Computed values

- AgCrI4 (C2/m): r2SCAN+U+rVV10 enthalpy of formation -0.4 eV/atom
- MnPd<sub>9</sub>In<sub>2</sub> (P4/mmm): r²SCAN enthalpy of formation -0.4 eV/atom
- MgZn4(Se2O4)(Se2O5)2(SeO3)2 (P1): r²SCAN enthalpy of formation -1.1 eV/atom
- RbTl<sub>3</sub>Br<sub>6</sub> (P2<sub>1</sub>/c): r2SCAN+rVV10 enthalpy of formation -1.0 eV/atom
- ZrZn<sub>12</sub> (I4/mmm): r²SCAN enthalpy of formation -0.2 eV/atom
- LiScZrS<sub>4</sub> (Imma): r²SCAN enthalpy of formation -1.9 eV/atom
- CdPu<sub>4</sub>O<sub>12</sub> (C2/m): r2SCAN+U enthalpy of formation -2.5 eV/atom
- Li<sub>4</sub>CaB<sub>10</sub>O<sub>16</sub>(OH)<sub>4</sub> (Pnc2): r²SCAN enthalpy of formation -2.4 eV/atom
- Cs<sub>4</sub>TeClF (P2<sub>1</sub>/m): r2SCAN+rVV10 enthalpy of formation -2.0 eV/atom
- KNa2 (P63/mmc): r²SCAN enthalpy of formation 0.0 eV/atom [experiment: formation enthalpy -3.13 kJ/mol (C14)]
- Fe<sub>5</sub>Ni (Cmmm): r²SCAN enthalpy of formation 0.0 eV/atom
- K3Bi2PaO9 (P-3m1): r²SCAN enthalpy of formation -2.0 eV/atom
- CdAl<sub>2</sub>GeO<sub>6</sub> (C2/c): r²SCAN enthalpy of formation -2.4 eV/atom
- V<sub>5</sub>Se<sub>8</sub> (C2/m): r²SCAN enthalpy of formation -1.0 eV/atom
- Ta<sub>4</sub>Nb<sub>2</sub>Ga<sub>3</sub>C<sub>3</sub> (C2/c): r²SCAN enthalpy of formation -0.6 eV/atom
- Nb3Zn2N (P4132): r²SCAN enthalpy of formation -0.7 eV/atom